We ran r2SCAN+rVV10 on the reaction B-O + H2O → B-OH + H-O of one molecule with one B-O bond in BPSG with an atomic ratio B:P:Si = 3:2:14 (modeled as Si28B6P4O75) (in the pre-reaction complex at a representative 1.35 Å B–O bond, attacked B coordinated by 3 O, leaving O by 1 B and 1 Si at 142° to the bond) (remark: the glass is a bond-switching model) and found that its QTAIM charge of the attacked B center is 2.44 e, its AIM charge on the departing oxygen atom is -1.62 e, its Bader charge of the oxygen from the molecule is -1.26 e and its atoms-in-molecules (AIM) net charge of the transferred hydrogen is 0.64 e.
We ran r2SCAN+rVV10 on the reaction B-O + NH3 → B-NH2 + H-O of one molecule with one B-O bond in borosilicate glass with four B to 15 Si (modelled as Si30B8O72) (at one 1.36 Å bond picked as typical, with the attacked B bonded to 3 O, and the leaving O to 1 B and 1 Si at an angle of 145° to the bond, in the product) (remark: the glass is a bond-switching model) and found that its QTAIM charge of the attacked B center is 2.37 e, its AIM charge on the departing oxygen atom is -1.50 e, its Bader charge of the nitrogen from the molecule is -1.61 e and its atoms-in-molecules (AIM) net charge of the transferred hydrogen is 0.66 e.
When the reaction B-N + HF → B-F + H-N of one molecule with one B-N bond in amorphous SiBCN with 8% H (modelled as Si28B24N54C8H10) (at one 1.46 Å bond picked as typical, with the attacked B bonded to 3 N, and the leaving N to 1 B and 2 Si at angles of 81° and 83° to the bond, in the product) is calculated with r2SCAN+rVV10 (remark: the glass is a bond-switching model; other bonds change too), the QTAIM charge of the attacked B center is 2.33 e, the AIM charge on the departing nitrogen atom is -2.06 e, the Bader charge of the fluorine from the molecule is -0.87 e and the atoms-in-molecules (AIM) net charge of the transferred hydrogen is 0.49 e.